Calculated properties

## SnGeSi4C4 (space group Cm), -3.6% biaxial strain in the (010) plane, other dimensions held
DFT-PBEsol results
density of states within about 0.2 eV of the Fermi energy: 0.076 states/eV per atom
E_strained − E_unstrained: 48.98 meV atom⁻¹
mean in-plane stress σ∥ (positive = tensile): -17.86 GPa

## Cu2GeTe3 (space group Imm2)
HLE17 results
density of states within about 0.2 eV of the Fermi energy: 0.152 states/eV per atom

## Sc3Pd4Zn2 (space group C2/m)
HISS+SOC results
density of states within about 0.2 eV of the Fermi energy: 0.358 states/eV per atom

## Ba2SbGeAs (space group P2_1/m), at the lattice parameters of Ba2SbSnAs
DFT-HSE06 results
remark: doubtful
density of states within about 0.2 eV of the Fermi energy: 0.062 states/eV per atom